* a-InGaZnO4 (low density, 4.75 g/cc), O atom (bonded to 1 In and 2 Zn; 3.31 Å from the defect) at an O vacancy (charge +2; the missing O was bonded to 1 In and 2 Zn; nearest metals In at 2.3 Å, Zn at 2.5 Å, Zn at 2.8 Å, Ga at 3.2 Å and Ga at 3.4 Å): HSE06 on r2SCAN geometries (remark: such values missed their lab check; a learned potential made the glass) ¹⁷O C_Q 4.98 MHz
* amorphous InGaZnO_x (In/Ga/Zn molar ratio 1/2/1), O atom (bonded to 1 In, 1 Ga and 1 Zn at 1.79 to 2.05 Å), defect-free, quenched sample 4: r2SCAN with semicore states (remark: such values missed their lab check; a learned potential made the glass) ¹⁷O C_Q 5.01 MHz